First-principles data

formula & system & theory & remark & initial-state O 1s binding-energy shift (relative to its element's mean in the defect-free film) [eV] & initial-state O 1s binding-energy shift (relative to the same atom without the defect) [eV] \\
\hline
InGaZnO$_4$ in the amorphous state & O atom (bonded to 2 In, 1 Ga and 1 Zn; 2.58 Å from the defect) at an O vacancy (charge +2; the missing O was bonded to 1 In, 2 Ga and 1 Zn; nearest metals Ga at 2.3 Å, In at 2.4 Å, Ga at 2.5 Å, Ga at 2.8 Å and Zn at 2.9 Å) & r²SCAN & not checked against measurements; a learned potential made the glass; without the cell's charged background, about 0.2 eV higher per unit of positive charge; with the core hole its sign may differ & 0.55 & 0.75 \\